Simulation summary

Sulfur diffusing interstitially in Ta (tantalum metal) in P4<sub>2</sub>/mnm, #136 (rate-limiting saddle point for migration along [001], 6 Ta around S, Ta host atoms displaced from ideal positions) was studied in DFT-r2SCAN, where its vibrational energy ħω of S in the fixed host (lower of two modes across the path) equals 41 meV and its vibrational energy ħω of S in the fixed host (higher of two modes across the path) equals 70 meV.
Within DFT-r2SCAN, S bound to the Si vacancy in RhSi (rhodium silicide) in Pnma, #62 (S with 6 Rh and 2 Si neighbors) is found to have a vibrational energy ħω of S in the fixed host (lowest of three modes) of 31 meV, a vibrational energy ħω of S in the fixed host (middle of three modes) of 36 meV and a vibrational energy ħω of S in the fixed host (highest of three modes) of 39 meV.